First-principles data

r²SCAN+rVV10 shifted to the HSE06 gap gives C6H14CuN2O5 in C2/c a c-axis refractive index at 589 nm of 1.54, a refractive index n along [010] at λ = 589 nm of 1.56 and a RI (589 nm, ⊥ bc plane) of 1.68.
r²SCAN+rVV10 shifted to the HSE06 gap predicts that C4H16CoN11O3 in C2/c has a refractive index at 40° from [001] at a wavelength of 589 nm of 1.63, a refractive index n along [010] at λ = 589 nm of 1.88 and a refractive index for 589 nm light polarised at an angle of 50° to the a-axis of 1.93.
r²SCAN+rVV10 shifted to the HSE06 gap gives C16H20FeN14S2 in P-1 an index of refraction at 30° to the b-axis for a wavelength of 589 nm of 1.71, a refractive index for 589 nm light polarised at an angle of 41° to the a-axis of 1.75 and a refractive index at 23° from [001] at a wavelength of 589 nm of 1.99.
r²SCAN+U shifted to the HSE06 gap predicts that the calcium aluminum tungsten oxide Ca2AlWO6 in P2_1/c has a refractive index at 48° from [001] at a wavelength of 589 nm of 1.73, a refractive index for 589 nm light polarised at an angle of 13° to the a-axis of 1.89 and a refractive index n along [010] at λ = 589 nm of 1.92.
r²SCAN+U shifted to the HSE06 gap predicts that Co2Fe3W(PO4)6 in R3 has a real part of the refractive index at 589 nm with the electric field perpendicular to c of 1.96 and a c-axis refractive index at 589 nm of 2.10.
r²SCAN+rVV10 shifted to the HSE06 gap gives the francium palladium sulfide FrPd2S3 in R-3m a real part of the refractive index at 589 nm with the electric field perpendicular to c of 4.51 and a c-axis refractive index at 589 nm of 2.86.
r²SCAN shifted to the HSE06 gap predicts that Li2TlPS4 in I-42m has a real part of the refractive index at 589 nm with the electric field perpendicular to c of 2.43 and a c-axis refractive index at 589 nm of 2.40.
r²SCAN+rVV10 shifted to the HSE06 gap predicts that TlCdBrCl2 in Cmcm has a refractive index at 589 nm for light polarized along a of 2.03, a refractive index n along [010] at λ = 589 nm of 2.08 and a c-axis refractive index at 589 nm of 2.08.
r²SCAN+rVV10 shifted to the HSE06 gap predicts that C8H6Cl4CuN4 in P2_1/c has a RI at 589 nm (almost normal to the bc plane) of 1.67, a refractive index at 5° from [001] at a wavelength of 589 nm of 1.90 and a refractive index n along [010] at λ = 589 nm of 1.99.
r²SCAN+U shifted to the HSE06 gap predicts that NiCO4 in P2_1 has a refractive index for 589 nm light polarised at an angle of 15° to the a-axis of 1.66, a refractive index at 15° from [001] at a wavelength of 589 nm of 1.78 and a refractive index n along [010] at λ = 589 nm of 1.85.
r²SCAN+rVV10 shifted to the HSE06 gap predicts that Pb2CuO2BrCl in Cm has a refractive index for 589 nm light polarised at an angle of 9° to the a-axis of 2.47, a refractive index n along [010] at λ = 589 nm of 2.61 and a refractive index at 589 nm for light polarized nearly perpendicular to the ab plane of 2.66.
r²SCAN shifted to the HSE06 gap gives Sm2O2Se in P-3m1 a real part of the refractive index at 589 nm with the electric field perpendicular to c of 2.32 and a c-axis refractive index at 589 nm of 2.36.
r²SCAN+rVV10 shifted to the HSE06 gap predicts that C9H9Cl2NO in P-1 has a refractive index for 589 nm light polarised at an angle of 43° to the a-axis of 1.60, an index of refraction at 23° to the b-axis for a wavelength of 589 nm of 1.77 and a refractive index at 9° from [001] at a wavelength of 589 nm of 1.97.
r²SCAN shifted to the HSE06 gap gives TlLa(SeO3)2 in C2/c a refractive index at 25° from [001] at a wavelength of 589 nm of 1.88, a refractive index for 589 nm light polarised at an angle of 42° to the a-axis of 1.99 and a refractive index n along [010] at λ = 589 nm of 2.02.
r²SCAN+U shifted to the HSE06 gap predicts that the uranium plutonium chloride UPuCl6 in R-3 has a real part of the refractive index at 589 nm with the electric field perpendicular to c of 1.57 and a c-axis refractive index at 589 nm of 1.47.
r²SCAN+rVV10 shifted to the HSE06 gap gives the cesium lead plutonium sulfide CsPbPuS3 in P2_1/m a refractive index for 589 nm light polarised at an angle of 12° to the a-axis of 2.33, a refractive index at 12° from [001] at a wavelength of 589 nm of 2.53 and a refractive index n along [010] at λ = 589 nm of 2.58.